At the r²SCAN level, CaAgF4 in I4/mcm shows a conduction-band density-of-states effective mass of 36 mₑ, a Nc at 300 K of 5.5e+21 per cm³, a separation between the lowest conduction band and the next one of the same spin of 0.00 eV, a density-of-states mass md* for holes of 34 mₑ, a hole effective density of states (Nv) at 300 K of 5e+21 per cm³ and a splitting between the top valence band and the next same-spin band of 0.00 eV.
At the r²SCAN level, La4Ir6O19 in I23 shows a conduction-band density-of-states effective mass of 4.4 mₑ, a Nc at 300 K of 2.3e+20 per cm³, a separation between the lowest conduction band and the next one of the same spin of 0.00 eV, an energy distance to the bottom of the conduction band of opposite spin of 0.01 eV, a hole effective mass mp* of 2.4 mₑ and a density-of-states mass md* for holes of 2.1 mₑ.
At the r²SCAN level, Ba3MgTiWO9 in P63mc shows a conduction-band density-of-states effective mass of 1.5 mₑ, a Nc at 300 K of 4.6e+19 per cm³, an energy of the next conduction band above the lowest one of 0.10 eV, a hole effective mass mp* of 3.3 mₑ, a density-of-states mass md* for holes of 3.1 mₑ and a hole effective density of states (Nv) at 300 K of 1.4e+20 per cm³.
According to r2SCAN+rVV10, CsK2AgS2 in Pnnm has a conduction-band density-of-states effective mass of 0.58 mₑ, a Nc at 300 K of 1.1e+19 per cm³, an energy of the next conduction band above the lowest one of 1.04 eV, a hole effective mass mp* of 2.5 mₑ, a density-of-states mass md* for holes of 6.1 mₑ and a hole effective density of states (Nv) at 300 K of 3.8e+20 per cm³.
According to r2SCAN+rVV10, K3CeSb2Te6 in C2/m has a conduction-band density-of-states effective mass of 3.6 mₑ, a Nc at 300 K of 1.7e+20 per cm³, a separation between the lowest conduction band and the next one of the same spin of 0.00 eV, an energy distance to the bottom of the conduction band of opposite spin of 0.10 eV, a density-of-states mass md* for holes of 20 mₑ and a hole effective density of states (Nv) at 300 K of 2.2e+21 per cm³.
According to r2SCAN+rVV10, Ba3Sn4P6 in P21/m has a conduction-band density-of-states effective mass of 0.89 mₑ, a Nc at 300 K of 2.1e+19 per cm³, an energy of the next conduction band above the lowest one of 0.16 eV, a hole effective mass mp* of 0.84 mₑ, a density-of-states mass md* for holes of 1.2 mₑ and a hole effective density of states (Nv) at 300 K of 3.3e+19 per cm³.
At the r²SCAN level, La2WO6 in P212121 shows a conduction-band density-of-states effective mass of 12 mₑ, a Nc at 300 K of 1e+21 per cm³, an energy of the next conduction band above the lowest one of 0.00 eV, a hole effective mass mp* of 12 mₑ, a density-of-states mass md* for holes of 13 mₑ and a hole effective density of states (Nv) at 300 K of 1.2e+21 per cm³.
At the r²SCAN level, Rb2SrThO4 in P2/m shows a conduction-band density-of-states effective mass of 0.56 mₑ, a Nc at 300 K of 1e+19 per cm³, an energy of the next conduction band above the lowest one of 0.12 eV, a hole effective mass mp* of 2.0 mₑ, a density-of-states mass md* for holes of 3.7 mₑ and a hole effective density of states (Nv) at 300 K of 1.8e+20 per cm³.
At the r2SCAN+U level, Na2Li3FeO4 in Pnnm shows a conduction-band density-of-states effective mass of 11 mₑ, a Nc at 300 K of 8.9e+20 per cm³, a separation between the lowest conduction band and the next one of the same spin of 0.00 eV, a hole effective mass mp* of 5.1 mₑ, a density-of-states mass md* for holes of 4.9 mₑ and a hole effective density of states (Nv) at 300 K of 2.7e+20 per cm³.
According to r²SCAN, TlAgCaF6 in P42nm has a conduction-band density-of-states effective mass of 0.66 mₑ, a Nc at 300 K of 1.3e+19 per cm³, an energy of the next conduction band above the lowest one of 0.74 eV, a hole effective mass mp* of 4.9 mₑ, a density-of-states mass md* for holes of 20 mₑ and a hole effective density of states (Nv) at 300 K of 2.3e+21 per cm³.
At the r2SCAN+rVV10 level, KCeGeSe4 in P21 shows a conduction-band density-of-states effective mass of 5.2 mₑ, a Nc at 300 K of 3e+20 per cm³, a separation between the lowest conduction band and the next one of the same spin of 0.00 eV, an energy distance to the bottom of the conduction band of opposite spin of 0.18 eV, a density-of-states mass md* for holes of 13 mₑ and a hole effective density of states (Nv) at 300 K of 1.1e+21 per cm³.
According to r²SCAN, Li16Ta2ON8 in R-3 has a conduction-band density-of-states effective mass of 1.8 mₑ, a Nc at 300 K of 6e+19 per cm³, an energy of the next conduction band above the lowest one of 0.54 eV, a hole effective mass mp* of 4.8 mₑ, a density-of-states mass md* for holes of 12 mₑ and a hole effective density of states (Nv) at 300 K of 1e+21 per cm³.